- Sb2Se3(010) surface (space group P2_1/c), Se termination above Se and 2 Sb, from the bulk band edges: r2SCAN+rVV10 CBM depth below vacuum 4.2 eV; vs experimental value: Sb2Se3 (Pnma): electron affinity = 4.15 eV
- GeVO4(100) surface (space group I4_1md), O termination above GeVO2, from the bulk band edges: DFT-HSE06 CBM depth below vacuum 5.0 eV
- NaNbN2(10-11) surface (space group R-3m), a half-occupied layer of Na termination above N, from the bulk band edges: DFT-HSE06 CBM depth below vacuum 2.1 eV
- clinocervantite (SbO2), (111) surface, O termination above O, O and SbO, from the bulk band edges: DFT-r2SCAN CBM depth below vacuum 4.5 eV
- LaSb5O12 (space group R-3m), (0001) surface, ending in half a plane of La over Sb, from the bulk band edges: DFT-r2SCAN CBM depth below vacuum 2.3 eV
- BaSrNb4O12(100) surface (space group P4/mmm), a half-occupied layer of O termination above BaNb2O2, from the bulk band edges: DFT-r2SCAN CBM depth below vacuum 4.8 eV
- Cu2ZnGeSe2S2(111) surface (space group Fmm2), a half-occupied layer of Zn termination above S, from the bulk band edges: DFT-r2SCAN CBM depth below vacuum 4.9 eV
- ScIn(AsO4)2 (space group I-4m2), (110) surface, ending in 2 O over InAs, from the bulk band edges: DFT-r2SCAN CBM depth below vacuum 4.8 eV
- Ba2ZnTeO6(01-12) surface (space group R-3m), Ba termination above O, from the bulk band edges: DFT-HSE06 CBM depth below vacuum 1.6 eV
- C13H14Cl2N2Pb(10-1) surface (space group P2_1/m), Pb termination above 2 H, from the bulk band edges: DFT-HSE06 CBM depth below vacuum 1.8 eV
- BaSbF5(010) surface (space group Pbcm), 2 F termination above Sb, from the bulk band edges: DFT-r2SCAN CBM depth below vacuum 1.9 eV
- rock-salt NaCl (space group Fm-3m), (110) surface, ending in NaCl over NaCl, from the bulk band edges: DFT-r2SCAN CBM depth below vacuum 1.1 eV; vs experimental value: NaCl (Fm-3m): electron affinity = 0.5 eV
- Na(CH4ON2)Cl·H2O(001) surface (space group C2), H2Cl termination above N, from the bulk band edges: r2SCAN+rVV10 CBM depth below vacuum 1.2 eV
- Li2EuGeS4(110) surface (space group I-42m), a half-occupied layer of Li termination above S, from the bulk band edges: DFT-r2SCAN CBM depth below vacuum 3.0 eV
- LaCuOTe(001) surface (space group P4/nmm), a half-occupied layer of Cu termination above Te, from the bulk band edges: DFT-r2SCAN CBM depth below vacuum 3.4 eV
- scheelite-type ZrGeO4(001) surface, 2 O termination above ZrGe, from the bulk band edges: DFT-HSE06 CBM depth below vacuum 3.0 eV